First-principles data

compound & symmetry & system & method & remark & result \\
\hline
beta-Si3N4 & P63/m & N on Si's site, charge 0, spin 1/2, about C1 symmetry, nucleus: N with 1 N at 1.41 Å and 2 Si at 1.79 to 1.82 Å, 1.41 Å from the atom with the most spin & r2SCAN on HSE06 geometries & - & ¹⁴N NQCC 5.65 MHz; spin density integrated over the atom's Voronoi cell 0.134 electrons \\
wurtzite AlN & P63mc & C on N's site next to interstitial H, charge +1, spin 1/2, about Cs symmetry, nucleus: N with 4 Al at 1.85 to 1.92 Å, 3.09 Å from the atom with the most spin, mean of 2 alike & r2SCAN on HSE06 geometries & - & ¹⁴N NQCC 0.27 MHz; spin density integrated over the atom's Voronoi cell 0.048 electrons \\
h-BN & - & N-site vacancy (V_N), at the measured lattice, charge 0, spin 1/2, about Cs symmetry, nucleus: N with 3 B at 1.44 to 1.46 Å, 1.44 Å from the atom with the most spin, mean of 2 alike & r2SCAN on HSE06 geometries & - & ¹⁴N NQCC 0.57 MHz; spin density integrated over the atom's Voronoi cell 0.008 electrons \\
wurtzite GaN & P63mc & interstitial N, charge +1, spin 1, about Cs symmetry, nucleus: N with 4 Ga at 1.90 to 1.96 Å, 2.85 Å from the atom with the most spin, mean of 2 alike & PBEsol on HSE06 geometries & the sign means little, as η is near 1 & ¹⁴N NQCC -0.47 MHz \\
Si2N2O & Cmc2_1, no. 36 & Si-site Sb (Sb_Si), charge 0, spin 1/2, about C1 symmetry, nucleus: N with 2 Si at 1.71 to 1.72 Å and 1 Sb at 2.02 Å, 2.02 Å from the atom with the most spin & r2SCAN on HSE06 geometries & - & ¹⁴N NQCC -2.72 MHz; spin density integrated over the atom's Voronoi cell 0.016 electrons \\
HfSiO4 & I4_1/amd, no. 141 & O-site N (N_O), charge 0, spin 1/2, about Cs symmetry, nucleus: N with 1 Si at 1.71 Å and 2 Hf at 2.16 to 2.27 Å, part of the defect and with the most spin & r2SCAN on HSE06 geometries & - & ¹⁴N NQCC 5.96 MHz; spin density integrated over the atom's Voronoi cell 0.847 electrons \\
indium gallium zinc oxide InGaZnO4 & P2/m, no. 10 & Ga-N pair (Ga_Zn–N_O), Ga and Zn ordered in rows, charge +1, spin 1/2, on the O site with 2 Ga and 2 Zn at a mean 2.03 Å, about Cs symmetry, nucleus: N with 3 Ga at 1.93 to 1.96 Å, part of the defect and with the most spin & r2SCAN on HSE06 geometries & - & ¹⁴N NQCC 3.88 MHz; spin density integrated over the atom's Voronoi cell 0.821 electrons \\